Calculated properties

InGaZnO4 in the amorphous state, Ga atom (bonded to 4 O; 2.25 Å from the defect) at interstitial H (charge -1; as a hydroxyl; nearest metals Ga at 2.2 Å, Ga at 2.5 Å, Ga at 2.7 Å, Zn at 2.8 Å and In at 3.0 Å) by DFT-r2SCAN (remark: such values missed their lab check; a learned potential made the glass; metals trap two of the electrons, and in HSE06 such forms are almost never as stable as charge +1; includes a lasting rearrangement of the glass) -> quadrupole coupling C_Q of ⁷¹Ga 13.9 MHz, field-gradient asymmetry η 0.65